Task: estimate the PBE+D3 result for Zn3Al2N4 (C2/c) (remark: doubtful: it includes the strain energy of another functional's geometry).
Answer: ΔHf -0.51 eV/atom